Computed values

| Crystal | Space group | Case | Functional | Remark | Result |
|---|---|---|---|---|---|
| β-Ga$_2$O$_3$ | - | C interstitial, charge 0, on the O site with 3 Ga at 1.84 to 1.94 Å, atom: Ga with 1 C at 1.97 Å and 5 O at 1.97 to 2.23 Å, 2.0 Å from the defect | HSE06 ΔSCF on r2SCAN geometries | such values missed their lab check, which had only other elements | Ga 2p core-level shift relative to the same site in the perfect crystal -0.43 eV; Ga 2p binding energy minus its site-averaged value in the defect-free lattice -0.48 eV |
| dissociation of adsorbed TiBr into adsorbed Ti and Br atoms on the Si-terminated (021) surface of C49-TiSi$_2$ (lattice constants a < c < b) | - | - | r2SCAN+rVV10//rev-vdW-DF2 | the same calculation in rev-vdW-DF2 missed its lab check; the surface itself rearranges | activation energy from the adsorbed reactant 1.15 eV |
| (33-62) symmetric tilt boundary about the [1-100] axis in hexagonal close-packed Ru | - | - | r2SCAN meta-GGA | - | distance from the center of the largest interstitial hole to the nearest nucleus 2.03 angstrom |
| amorphous InGaZnO$_4$ with a low mass density of 4.75 g cm⁻³ | - | O atom (neighbours Zn at 1.85 Å (which has 3 O), Ga at 1.86 Å (4 O), In at 2.19 Å (5 O)), defect-free, quenched sample 1, 1 eV broadening, energy scale calibrated to ZnO's measured peak | LAK with a full core hole on r2SCAN geometries | such values missed their lab check; a learned potential made the glass | E$_{onset}$ (O K-edge, σ = 0.25 Mb) 531.75 eV; O K-edge XAS centroid (528–548 eV) 538.60 eV; 1st peak energy in O K-XANES (of 4 peaks) 533.1 eV; hν at the 2nd of 4 O K-edge absorption maxima 535.2 eV; energy of the 3rd of 4 absorption maxima at the oxygen K edge 541.1 eV; O K-edge XANES peak energy (peak 4 of 4) 546.0 eV |
| amorphous In-Ga-Zn oxide (In:Ga:Zn = 5:1:3) | - | O atom (bonded to 2 In and 1 Zn; to 3 In and 1 Zn without the defect; 2.37 Å from the defect) at an O vacancy (charge 0; the missing O was bonded to 3 In and 1 Ga; nearest metals In at 2.0 Å, In at 2.1 Å, In at 2.3 Å, Ga at 2.6 Å and In at 3.5 Å) | r2SCAN meta-GGA | not checked against measurements; a learned potential made the glass; it may ionize in a larger cell; with the core hole its sign may differ | O 1s BE shift (initial state only) vs. mean O BE of the defect-free film -0.27 eV; initial-state O 1s core-level shift (CLS) from the same atom's binding energy in the pristine structure -0.08 eV |
| SiI$_3$N(C(CH$_3$)(NCH$_3$))(CH$_3$)_ad → Me-amd_ad + SiI$_3$_ad at the (100) surface of Ni$_2$Si (δ phase, Ni-terminated, b < a < c) | - | Me-amd: N,N'-dimethylacetamidinate | harmonic transition-state theory on RPBE//rev-vdW-DF2 | the path may rise further; only an estimate, as no saddle converged; further bonds break past the saddle | log10 of the reverse reaction rate per site in s⁻¹ at unit coverages and 300 °C -3.6; log10 of the reactive sticking coefficient at 300 °C -8.0 |
| hydroxylated monoclinic ZrO2(-111), with 4.5 bridging OH per nm² | - | reaction Hf(NO3)4 → Hf(NO3)3* + NO3*, 1.33 nm² cell | optB88-vdW//r2SCAN+rVV10 | not checked against measurements | reaction energy from the separated reactants to the adsorbed products, with the surface annealed -3.24 eV |
| MoCl$_2$* → MoCl* + Cl* on Mo$_3$Si(110) | - | - | non-spin-polarized r2SCAN+rVV10//rev-vdW-DF2 | the same calculation in rev-vdW-DF2 missed its lab check; these minima needn't be the lowest | forward energy barrier measured from the nearest reactant-side minimum along the reaction path 0.082 eV; barrier of the reverse reaction from the nearest minimum on the product side of the transition state 0.164 eV |
| α-Al2O3 | R-3c | vacancy on Al's site, charge -3, no free-carrier scattering, 1e20 defects/cm³, 300 K, relaxation-time approximation | HSE06 (partly with r2SCAN force constants) + T-matrix and Boltzmann transport | the same calculation in r2SCAN missed its lab check on dopants that give free carriers; the defect's scattering is probably a little low; the change in the bonds probably reaches beyond the atoms calculated; a lower structure may have been missed; this charge state may not be the stable one | phonon frequency at 50% cumulative lattice thermal conductivity 3.9 THz; mean free path below which phonons carry 50% of the heat 61 nm |
| the aqueous cleavage of the Si-Ge bond of Si(OSiH3)2(GeH3)-GeH3 (a cluster model of SiGe under its native oxide) by F⁻ | - | 3 further explicit waters, etchant at 1 mol/L, associative path | B3LYP-D4/C-PCM | this method missed its lab check; rough, as its top isn't a saddle; ωB97M-V's barriers for Ge and SiGe are far above those from measured etch rates | ΔG at 25 °C from the lower to the upper of the two points defining the ωB97M-V barrier 42.5 kJ mol⁻¹ |
| gaseous BCl3(PH3) | - | name: trichloro(phosphine)boron | CCSD(T)//ωB97X-D3(BJ) | not checked against measurements | vertical ionization potential 10.60 eV; adiabatic EA 0.57 eV; vertical photodetachment energy of the anion 1.93 eV |
| Hf-alloyed SrTiO$_3$ perovskite with 1 Hf on the Ti sublattice per 4 formula units | - | (111) film at 0% biaxial strain, space group P1, pseudocubic axes a ≤ b ≤ c, single domain at 0 K and fixed strain | DFT-LDA | the same calculation in r2SCAN+rVV10 missed its lab check; for one orientation of the dopants; the cell is polar, so this may be a frozen ferroelectric's response; omits the quantum motion that keeps real SrTiO3 non-polar | effective dielectric constant perpendicular to the film plane over a ±1 MV/cm field range 137; induced out-of-plane polarisation at a field of 1 MV/cm, in the stiffer sense 8.70 μC/cm²; energy density ∫E dP on charging to 1 MV/cm in the stiffer of the two out-of-plane directions 3.89 J/cm³ |